LDA run on NbWReS6, sheet finished: calculated minimum direct band gap = 1.361 eV